Simulation summary

Within r2SCAN ΔSCF on r2SCAN+rVV10 geometries, a surface Ga atom (bonded to 3 O, and to O of the adsorbate; 1.3 Å below the adsorbate-free surface's top heavy atom) beside intact adsorbed CO2 on amorphous InGaZnO4 with 6.9 OH groups/nm² (surface coverage 0.86 nm⁻²) (remark: its lab check passed, but had no case like this; one small patch, and a learned potential made the glass; the surface is metastable, as it has a lower form; its calibration, in a metal, may not carry over; at best metastable, as a reacted form is lower; a bond of the surface opens) is found to have a Ga 2p3/2 binding energy (referenced to the vacuum level of the adsorbate-free surface, calibrated to one measured line) of 1122.45 eV.